DFT results

1. scandium manganese rhodium boride (Sc2MnRh5B2) in P4/mbm, tetragonal, substitutional Co impurity at the Mn site, substituted fraction x = 1/4: r2SCAN meta-GGA (remark: not the ground state) lattice constant a 9.303 Å, lattice constant c 3.053 Å, mean distance from the doped site to its 8 nearest neighbours 2.592 Å, change in volume per atom -0.363 %
2. Ba4SrCa2 in R-3m: DFT (PBEsol) formation energy 0.01 eV per atom
3. HgCd2S2Se in Cmc21, orthorhombic, substitutional Ga impurity at the Hg site, substituted fraction x = 1/6: PET-OMat-S (machine-learned potential) substitution energy -0.77 eV
4. HfSnGe2O7 in C2, monoclinic, substitutional Ga impurity at the Ge site, x_Ga = 16.7%: DFT-LDA theoretical widest gap near the Fermi level 1.919 eV, theoretical gap between filled and empty levels 0.125 eV
5. TaMoC2 in P-6, neutral Ta vacancy (site 2 of 3), 36-atom cell: optB88-vdW density of states within about 0.4 eV of the Fermi level 0.393 states/eV per atom
6. hafnium tin sulfide (HfSnS4), substitutional P impurity at the S site (next to 1 Hf and 2 Sn) in a sheet, x_P = 12.5%: TASK (remark: doubtful) electron affinity 5.81 eV
7. β-mercury sulfide in F-43m, cubic, substitutional Au impurity at the Hg site, substituted fraction x = 1/27: r2SCAN meta-GGA lattice constant a 5.917 Å, mean distance from the doped site to its 4 nearest neighbours 2.473 Å, change in volume per atom -0.642 %
8. niobium nickel boride (NbNiB2) in Pnma, orthorhombic, (0 0 1) slab, slab thickness = 12.2 Å: r2SCAN meta-GGA work function 4.71 eV
9. bismuth gallium oxide (BiGaO3) in Cm, monoclinic: HSE06 hybrid DFT volume 13.2 Å³ per atom
10. ordered Ga0.125Al0.875N in Fmm2, orthorhombic, neutral Ga-on-Al antisite defect (site 3 of 4), supercell of 64 atoms: HSE06 hybrid DFT mean outward shift of the defect site's first shell of neighbours 0.043 Å, largest shift of a host atom 0.056 Å
11. BiSb5SeTe8 in Cm, monoclinic, 2D form, 2-layer: HSE06+D3 (remark: doubtful) electron affinity 4.18 eV
12. Pd-Cu-Zn-Al compound PdCuZnAl in P4mm, tetragonal: r2SCAN meta-GGA lattice constant a 3.007 Å, lattice constant c 5.923 Å
13. TiNb3 in P4/mmm: MACE-MPA-0 (machine-learned potential) formation energy 0.03 eV per atom
14. hexagonal GST-147, substitutional Pt impurity at the Ge site, substituted fraction x = 1/4: MACE-MPA-0 (machine-learned potential) (remark: doubtful: it includes the strain energy of another functional's geometry) substitution energy 0.03 eV
15. ScBa2AsO6 in Fm-3m, cubic, substitutional F impurity at the O site, substituted fraction x = 1/24: r2SCAN meta-GGA net spin moment of the cell 1 μB, largest spin moment on one atom 0.187 μB
16. Ni6Pd2Sn3Sb in Pmm2: PET-OMat-S (machine-learned potential) elastic Debye temperature 278.2 K
17. LiCaBi in Pnma, (010) surface, 11.7 Å film: DFT (PBEsol) mean distance to the nearest neighbour 2.900 Å, distance between the film's outermost nuclei 10.69 Å, shortest distance between two atoms 2.746 Å
18. Ti-Bi compound TiBi in P4/nmm, tetragonal: PBEsol+DMFT largest lasting moment of a d shell in the paramagnet 0.171 μB, largest instantaneous moment of a d shell 1.671 μB, mass enhancement of the quasiparticles 1.181
19. ordered In0.25Al0.75Sb(0 1 0) surface in Cm, monoclinic, slab thickness = 8.9 Å: DFT (PBEsol) theoretical band gap 0.69 eV
20. barium magnesium hydride (Ba2MgH6) in Fm-3m, cubic, substitutional Sb impurity at the Mg site, substituted fraction x = 1/8: DFT (PBEsol) theoretical widest gap near the Fermi level 1.216 eV, theoretical gap between filled and empty levels 0.000 eV
21. ordered Mg0.5Cd0.5S(0 1 0) surface in Pna21, orthorhombic, slab thickness = 8.1 Å: HSE12 ionization potential 7.25 eV
22. stannite-type ZnCu2SiTe4, substitutional Rh impurity at the Cu site, substituted fraction x = 1/10: r2SCAN meta-GGA (remark: doubtful) substitution energy 1.23 eV
23. hafnium niobium tungsten carbide (HfNbWC3) in P3m1, trigonal: PET-MAD-S 1.6 (machine-learned potential) formation energy -0.58 eV per atom
24. uranium iridium silicide (UIrSi3) in I4mm, tetragonal, neutral U vacancy, 25-atom cell, chemical potentials of the pure elements: DFT (PBEsol) formation energy 2.26 eV